Li3Ta2NbCo3Al3 [#44]; LDA (remark: doubtful: it includes the strain energy of another functional's geometry); mixing energy relative to LiTaCoAl and LiNbCoAl in the F-43m structure -0.384 meV per atom
Li3TaNb2Co3Al3 [#44]; LDA (remark: doubtful: it includes the strain energy of another functional's geometry); mixing energy relative to LiTaCoAl and LiNbCoAl in the F-43m structure -0.335 meV per atom